r2SCAN meta-GGA run on substitutional Cl on the O site in amorphous In-Ga-O (In:Ga = 1:5), on a fourfold-coordinated O site with Ga (1.91, 2.06, 2.07 Å) and In (2.33 Å) neighbors in the pristine host (remark: a learned potential made the glass; not checked against measurements; one site in one model; includes a lasting rearrangement of the glass) finished: reaction energy of filling the O vacancy (negative if favourable) (from ½Cl2, charge 0 when empty and +1 when filled, Fermi level at the conduction band minimum) = -2.16 eV, reaction energy of filling the O vacancy (negative if favourable) (from ½Cl2, charge +2 when empty and +1 when filled, Fermi level at the conduction band minimum) = -2.01 eV
r²SCAN+rVV10 run on Ru(0001) with 8.9×10¹⁴ cm⁻² F adsorbed on the terrace, etch step *RuOF2 + *F → RuOF3(g) (the Ru is an adatom, and takes F from the terrace), lateral cell area of 1.01 nm² (remark: not checked against measurements; the open-shell product is less sure) finished: reaction energy (to the separated products) = 3.47 eV, desorption energy of the gaseous product = 4.02 eV
r²SCAN ΔSCF on r²SCAN+rVV10 geometries run on Si(100)-(2×1), with one OH and one H on each dimer, and every OH on the same side of the row, Al atom (bonded to O and 2 C, and to O of the surface) of intact adsorbed AlMe2(OiPr), coverage 0.85 per nm² (remark: its lab check passed, but had no case like this; its calibration, in a metal, may not carry over) finished: core-level Al 2p3/2 binding energy (from the vacuum level of the adsorbate-free surface, calibrated to one measured line) = 77.39 eV
r2SCAN meta-GGA run on B-Nb2O5 in C2/c, Y on Nb's site finished: unpaired electrons (charge -1) = 1, unpaired electrons (charge -2) = 0.0
PBEsol ΔSCF on r²SCAN+rVV10 geometries run on ZnO(0001) (wurtzite, hydroxylated, 5.6 bridging OH/nm²), S atom (in C2H5S; bonded to C, and to 2 Zn of the surface) of the adsorbed product of the step OH* + EtSH → SEt* + H2O, surface coverage 0.92 nm⁻² (remark: not checked against measurements; the slab has an unscreened polarization field; the product may have lower forms) finished: core-level S 2p3/2 binding-energy shift (relative to S bonded to H and C in gaseous EtSH) = -3.72 eV
RPBE run on fcc Ir Σ3(112)[1-10] symmetrical tilt grain boundary with W solute, areal solute density 1/0.72 nm⁻² (remark: the same calculation in r2SCAN missed its lab check) finished: segregation energy from a substitutional site in bulk Ir (negative if bound) (most stable site) = 0.09 eV
r2SCAN meta-GGA run on GaP, Na diffusing interstitially, path: the lowest for long-range travel, charge +1 (remark: a rival form or path lies close; not checked against measurements) finished: migration volume (positive if pressure raises the barrier) = 5.0 Å³, slope of the migration barrier with tensile biaxial strain in the (001) plane = -32 meV/%, slope of the migration barrier with tensile strain under uniaxial stress along [110] (minimum over orientations) = -50 meV/%, slope of the migration barrier with tensile strain under uniaxial stress along [110] (maximum over orientations) = 19 meV/%
r²SCAN on HSE06 geometries run on HfZrO4 in Pc, substitutional La impurity at the Zr site (La_Zr), polar orthorhombic phase, Hf and Zr in alternate (001) planes, charge +2, spin 3/2, about C1 symmetry, nucleus: O with 2 Hf at 2.09 to 2.32 Å, 1 Zr at 2.26 Å and 1 O at 2.29 Å, 2.81 Å from the atom with the most spin (remark: a lower, rearranged state exists; the ground state is unsure; the defect's images may have set the spin's place) finished: quadrupole coupling eQVzz/h of ¹⁷O = -8.37 MHz, net spin on the atom (in its Voronoi cell) = 0.525 electrons
RPBE on r²SCAN geometries run on Ti5Si3 in P63/mcm, dissolved Ag, rich limits set by the pure elements or spontaneous vacancies, ignoring other compounds (remark: the same calculation in r2SCAN missed its lab check) finished: equilibrium activation energy of diffusion by Ti vacancies, from its most stable site (Ti-rich) = 5.96 eV, equilibrium activation energy of diffusion by Ti vacancies, from its most stable site (Si-rich) = 3.79 eV
r²SCAN+rVV10 run on polar orthorhombic (Pca21) ZrO2 with Sr on 3.12% of the cation sites and compensating vacancies on 1.56% of the O sites, (001) film at +2% biaxial strain, one quasi-random Zr31SrO63 cell, single domain, axis 1 the long one and 3 along the polarization as counted from fluorite (remark: not checked against measurements) finished: elastic constant C11 = 243 GPa, elastic constant C22 = 339 GPa, elastic constant C33 = 329 GPa, elastic constant C23 = 102 GPa, elastic constant C13 = 71 GPa, elastic constant C12 = 71 GPa
HSE06 on r²SCAN+rVV10 geometries run on rutile TiO2 with 1 Sc_Ti and 1 H_i per 8-f.u. cell, minimum-energy configuration among those examined, symmetry P1, at zero applied stress (remark: not checked against measurements) finished: computed band gap = 3.7 eV
RPBE on rescaled r²SCAN geometries run on Al3Sc in Pm-3m, interstitial S atom (S_i), lowest-energy site, S coordinated by 5 Al, host Al displaced off-lattice, S referenced to H2S with H2 as by-product (remark: not checked against measurements) finished: solution energy (without zero-point energy) = 2.39 eV, solution energy (with zero-point energy from r2SCAN) = 2.30 eV
HSE06+rVV10 on r²SCAN+rVV10 geometries run on Mo adatom on free-standing single-layer 1H-MoS2 under 6% biaxial tensile strain, with one S vacancy in the top face and one in the bottom face as close as possible (remark: the same calculation in r2SCAN+rVV10 missed its lab check) finished: binding energy (at its deepest site, against the free atom, positive if bound) = 5.78 eV, energy relative to the free atom (at the transition state for passing through) = -4.50 eV, energy relative to an adatom on the pristine sheet (at its deepest site) = -3.40 eV, energy relative to an adatom on the pristine sheet (at the transition state for passing through) = -2.12 eV
ωB97M-V//PBE0-D3(BJ) run on the gas-phase reaction HfF(OMe)3 → Hf(OMe)3 + F (remark: not checked against measurements) finished: bond dissociation enthalpy at 298 K = 664.7 kJ/mol, Gibbs energy of reaction at 298 K and 1 bar = 613 kJ/mol, Gibbs energy of reaction at 500 K and 1 bar = 577 kJ/mol, Gibbs energy of reaction at 700 K and 1 bar = 540 kJ/mol
HSE06 on r²SCAN geometries run on amorphous Ga2O3 (a-Ga2O3), O atom (bonded to 3 Ga; 3.12 Å from the defect) at interstitial H (charge +1; as a hydroxyl; nearest metals Ga at 2.4 Å, Ga at 2.5 Å, Ga at 2.8 Å, Ga at 3.3 Å and Ga at 3.3 Å) (remark: such values missed their lab check; a learned potential made the glass; includes a lasting rearrangement of the glass) finished: quadrupole coupling C_Q of ¹⁷O = 5.71 MHz
r2SCAN meta-GGA run on beta-Si3N4 in P63/m, interstitial C atom (C_i), charge state +2 finished: Bader charge of N (mean over 2 atoms 1.4 Å from the defect's centre) = -1.94 e, Bader charge of Si (mean over 2 atoms 2.0 Å from the defect's centre) = 3.07 e, Bader charge of N (mean over 2 atoms 2.3 Å from the defect's centre) = -2.24 e, Bader charge of Si (mean over 2 atoms 2.4 Å from the defect's centre) = 3.06 e, Bader charge of N (mean over 2 atoms 2.7 Å from the defect's centre) = -2.30 e, Bader charge of Si (mean over 2 atoms 2.8 Å from the defect's centre) = 3.07 e